a-HfO2, initially bare, with O swapped for 2 F at 0.8 nm⁻², recoil ejection of Hf from the surface, kick along the outward normal to the Hf atom, which has 5 Hf-O and 1 Hf-F bonds to the surface and lies 1.08 Å below the highest atom, 1.19 nm² cell at 0 K, one trajectory after a recoil of 19.77 eV, the departing fragment being the kicked atoms with any ligands that hung on them, less any that have broken away by r²SCAN molecular dynamics (remark: a learned potential made the glass) → rise of the departing fragment (at 109.08 fs) 3.51 Å, rise of the departing fragment (at 139.98 fs) 4.00 Å, rise of the departing fragment (at 170.22 fs) 4.50 Å, rise of the departing fragment (at 207.82 fs) 5.03 Å, rise of the departing fragment (at 246.99 fs) 5.51 Å